First-principles data

At the r2SCAN level, MoSr2O5 (space group P4mm) shows a density of 4.49 g/cc, a decomposition energy (negative if stable) of 157 meV atom⁻¹ and a cohesive energy (E_coh) of 5.61 eV atom⁻¹.

At the r2SCAN+rVV10 level, ordered Ga0.2Al0.8As (space group Imm2) shows a theoretical bandgap of 1.73 eV.

At the PBEsol level, In5YbK (space group P4/mmm) shows a 300 K nanowire resistivity for a square cross section 8 nm on a side of 26.2 μΩ·cm.

At the r2SCAN level, TiRa2O4 (space group Cmcm) shows a r2SCAN electronic dielectric constant of 4.56.

According to r2SCAN+rVV10, ThTaN3 (space group Pnma) has a V/N of 13.0 Å3/atom.

At the r2SCAN level, AlMo2Sc2C2N (space group P63/mmc) shows a square root of the Fermi-surface average of v_F² of 2.12 10⁵ m/s.

According to r2SCAN+rVV10, BaRb3SbTe (space group P-6m2) has a density of 4.41 g/cc and a cohesive energy (E_coh) of 2.75 eV atom⁻¹.

According to the Bethe-Salpeter equation (on r2SCAN's bands), CeRb2Br6 (space group Fm-3m) has a BSE-calculated electron–hole binding energy of the lowest-lying spin-singlet exciton of 1.367 eV, an energy separation from S1 to the first bright excitonic state of 274 meV, a total oscillator strength density of the lowest-lying bright exciton of 0.23 per nm³ and a singlet–triplet energy gap ΔEST of 1.7 meV.

At the r2SCAN level, GaBa (space group Pm-3m) shows a V/N of 34.7 Å3/atom.

At the r2SCAN+rVV10 level, Ti3Mo3Ge2 (space group R32) shows a theoretical bandgap of 0.00 eV.

At the HSE06 level, Zn6SnO8 (space group Fm-3m) shows a smallest vertical energy difference, up to 5 eV, between the electron band and the next band near the conduction band edge in HSE06 of 3.41 eV.

At the r2SCAN level, BaO (space group Cmcm) shows a r2SCAN electronic dielectric constant of 3.75. Experiment gives BaO (rock-salt, Fm-3m) an electronic permittivity of 3.8.